At the GGA-PBE level, Al_i^0 in monoclinic Al1 As1 Ga2 Sb2 in Cm (36-atom cell) shows a maximum host-atom displacement of 2.648 Å.

According to PBE+D3(BJ), O_i^0 in trigonal ordered In0.75Ga0.25Te0.25Se0.75 in P3m1 (32-atom cell) has a maximum host-atom displacement of 0.610 Å.

At the PBE+D3(BJ) level, Cl_i^0 in demicheleite-(Cl) (bismuth thiochloride) in Pnma (24-atom cell) shows a maximum host-atom displacement of 0.650 Å.

According to GGA-PBE, a neutral O interstitial in ScAlN2 in R-3m (28-atom cell) has a maximum host-atom displacement of 0.478 Å.

At the GGA-PBEsol level, S_i^0 in sphalerite (zinc monosulfide) (32-atom cell) shows a maximum host-atom displacement of 1.046 Å.

According to GGA-PBEsol, N_i^0 in wurtzite aluminium nitride (48-atom cell) has a maximum host-atom displacement of 0.801 Å.

At the rev-vdW-DF2 level, Te_i^0 in rhombohedral GST-124 in R3m (28-atom cell) shows a maximum host-atom displacement of 1.096 Å.

At the GGA-PBE level, Be_i^0 in tetragonal Be1 Li1 P1 in P4/nmm (48-atom cell) shows a maximum host-atom displacement of 0.376 Å.

According to GGA-PBE, Rb_i^0 in orthorhombic ordered Cs0.5Rb0.5Cl0.75Br0.25 in Pmm2 (under +0.8% of biaxial strain in the (100) plane ({110} on the underlying tetragonal axes), 32-atom cell) has a maximum host-atom displacement of 1.760 Å.

According to GGA-PBE, C_i^0 in rhombohedral C2 Si1 Ti1 in R3m (28-atom cell) has a maximum host-atom displacement of 1.173 Å.

According to GGA-PBE, a neutral B interstitial in FeSi2 in P4/mmm (24-atom cell) has a maximum host-atom displacement of 0.194 Å.

At the GGA-PBEsol level, O_i^0 in α-quartz silicon(IV) oxide in P3_121 (27-atom cell) shows a maximum host-atom displacement of 0.634 Å.

At the PBE+D3(BJ) level, Sb_i^0 in monoclinic Bi1 Sb3 Se1 Te5 in Cm (30-atom cell) shows a maximum host-atom displacement of 0.408 Å.

According to GGA-PBEsol, Ta_i^0 in lacunar spinel GaTa4Se8 (26-atom cell) has a maximum host-atom displacement of 0.391 Å.

At the GGA-PBEsol level, a neutral O interstitial in TiPtGe in R3m (under -0.5% of biaxial strain in the (111) plane, 24-atom cell) shows a maximum host-atom displacement of 0.490 Å.

At the GGA-PBEsol level, H_i^0 in trigonal ordered ZnS0.5Te0.5 in P3m1 (36-atom cell) shows a maximum host-atom displacement of 0.943 Å.

According to GGA-PBEsol, V_Si^0 (next to 1 C) in orthorhombic C1 Si5 in Imm2 (30-atom cell) has a maximum host-atom displacement of 0.508 Å.

At the GGA-PBE level, O_i^0 in monoclinic ordered Hf0.5Zr0.5O2 in Pc (24-atom cell) shows a maximum host-atom displacement of 0.772 Å.

According to GGA-PBEsol, O_i^0 in rocksalt manganous oxide (32-atom cell) (remark: not the ground state) has a maximum host-atom displacement of 0.526 Å.

At the GGA-PBEsol level, Zn_i^0 in monoclinic Cd1 Mg1 O3 Zn1 in Cm (36-atom cell) shows a maximum host-atom displacement of 0.340 Å.

According to GGA-PBE, As_i^0 in trigonal As2 Ga3 P1 in P3m1 (36-atom cell) has a maximum host-atom displacement of 1.435 Å.

According to GGA-PBE, Ga_i^0 in tetragonal ordered In0.5Ga0.25Al0.25N in I-4 (32-atom cell) has a maximum host-atom displacement of 0.659 Å.

According to GGA-PBEsol, N_i^0 in orthorhombic Co1 Ni1 Si4 in Pmmn (24-atom cell) has a maximum host-atom displacement of 0.288 Å.

According to GGA-PBEsol, Ge_i^0 in trigonal Ge3 Si1 Sn2 in P3m1 (24-atom cell) has a maximum host-atom displacement of 1.661 Å.